Simulation summary

According to DFT (PBEsol), SiSn (space group Pm-3m) has a density of states within about 0.2 eV of the Fermi energy of 0.559 states/eV per atom and an average electron speed at the Fermi level of 13.57 10⁵ m/s. At the DFT (PBE) level, PtIr2NiSi4 (space group Pm, monoclinic) shows a density of states within about 0.2 eV of the Fermi energy of 0.197 states/eV per atom.